Calculated properties

InGaAlAs3 (Imm2) | optB88-vdW | m_e*: 0.03 mₑ
Al2Ga4P5As (Cm), (001) in-plane biaxial strain of +2%, no out-of-plane cell relaxation | r²SCAN | m_e*: 0.24 mₑ
NaI (Fm-3m), -1.5% uniaxial strain along [111] | PBE+D3 | m_e*: 0.28 mₑ
InGa3O6 (R3), +2% biaxial strain in the (0001) plane | WC | m_e*: 0.18 mₑ